{"formula": "CNiRu2Sc", "sg": "P4/mmm, #123", "xc": "r²SCAN", "average interband ε₂ between 800 and 2500 nm": 25}
{"formula": "Al3PtY2", "sg": "P6_3/mmc, #194", "xc": "r²SCAN", "average interband ε₂ between 800 and 2500 nm": 29}
{"formula": "Ga3Sm5", "sg": "P4/ncc, #130", "xc": "r²SCAN", "average interband ε₂ between 800 and 2500 nm": 39}
{"formula": "S3SbSr", "sg": "Pnma, #62", "xc": "r²SCAN", "average interband ε₂ between 800 and 2500 nm": 7.4}
{"formula": "Al2Ir2MgNiZr3", "sg": "Amm2, #38", "xc": "r²SCAN", "average interband ε₂ between 800 and 2500 nm": 38}
{"formula": "PtTa2", "sg": "Fmmm, #69", "xc": "r²SCAN", "average interband ε₂ between 800 and 2500 nm": 29}
{"formula": "AuCSc3", "sg": "Imma, #74", "xc": "r²SCAN", "average interband ε₂ between 800 and 2500 nm": 19}
{"formula": "As3Ba2Pd6", "sg": "P-62m, #189", "xc": "r²SCAN", "average interband ε₂ between 800 and 2500 nm": 28}
{"formula": "Mg3Pt2Hg", "sg": "P4/mmm", "xc": "r²SCAN", "average interband ε₂ between 800 and 2500 nm": 33}
{"formula": "CuRhTi", "sg": "Pnma, #62", "xc": "r²SCAN", "average interband ε₂ between 800 and 2500 nm": 40}
{"formula": "CuGeLa2N", "sg": "P2_1/m, #11", "xc": "r²SCAN", "average interband ε₂ between 800 and 2500 nm": 14}
{"formula": "Bi4C3Sc10", "sg": "I4/mmm, #139", "xc": "r²SCAN", "average interband ε₂ between 800 and 2500 nm": 21}
{"formula": "BiIn2IrLa", "sg": "P4/mmm, #123", "xc": "r²SCAN+rVV10", "average interband ε₂ between 800 and 2500 nm": 16}
{"formula": "GaIn3Pd12", "sg": "P4/mmm, #123", "xc": "r²SCAN", "average interband ε₂ between 800 and 2500 nm": 27}
{"formula": "Au10Ge2Sr", "sg": "Fmmm, #69", "xc": "r²SCAN", "average interband ε₂ between 800 and 2500 nm": 53}
{"formula": "Ga3La", "sg": "C2/m, #12", "xc": "r²SCAN", "average interband ε₂ between 800 and 2500 nm": 37}
{"formula": "H5La2", "sg": "I4_1/amd, #141", "xc": "r²SCAN", "average interband ε₂ between 800 and 2500 nm": 4.6}
{"formula": "GaTiZn2", "sg": "P4/mmm, #123", "xc": "r²SCAN", "average interband ε₂ between 800 and 2500 nm": 19}
{"formula": "BaCu2Ge", "sg": "Pmmn, #59", "xc": "r²SCAN", "average interband ε₂ between 800 and 2500 nm": 20}
{"formula": "Pd3Cu2B", "sg": "Cmmm", "xc": "r²SCAN", "average interband ε₂ between 800 and 2500 nm": 30}
{"formula": "Ru6Ti5Zn", "sg": "Immm, #71", "xc": "r²SCAN", "average interband ε₂ between 800 and 2500 nm": 24}
{"formula": "NiPtSr", "sg": "P6_3/mmc, #194", "xc": "r²SCAN", "average interband ε₂ between 800 and 2500 nm": 19}
{"formula": "AuCa6IrSr2", "sg": "Fm-3m, #225", "xc": "r²SCAN", "average interband ε₂ between 800 and 2500 nm": 29}
{"formula": "Ag2SnSr5", "sg": "I4/mcm, #140", "xc": "r²SCAN", "average interband ε₂ between 800 and 2500 nm": 26}
{"formula": "Al2GaPd8", "sg": "Immm, #71", "xc": "r²SCAN", "average interband ε₂ between 800 and 2500 nm": 42}
{"formula": "PSeTh", "sg": "P4/nmm, #129", "xc": "r²SCAN", "average interband ε₂ between 800 and 2500 nm": 2.4}
{"formula": "CoIr2Ru", "sg": "I4/mmm, #139", "xc": "r²SCAN", "average interband ε₂ between 800 and 2500 nm": 59}
{"formula": "As2LaNi2Zr", "sg": "P-3m1, #164", "xc": "r²SCAN", "average interband ε₂ between 800 and 2500 nm": 18}
{"formula": "antiperovskite InLu3N", "xc": "r²SCAN", "average interband ε₂ between 800 and 2500 nm": 2.1}
{"formula": "La4OPt2", "sg": "I4/mmm, #139", "xc": "r²SCAN", "average interband ε₂ between 800 and 2500 nm": 26}
{"formula": "PtRhSe4", "sg": "C2/m, #12", "xc": "r²SCAN+rVV10", "average interband ε₂ between 800 and 2500 nm": 21}
{"formula": "Mg2Rh3Te", "sg": "P-3m1, #164", "xc": "r²SCAN", "average interband ε₂ between 800 and 2500 nm": 32}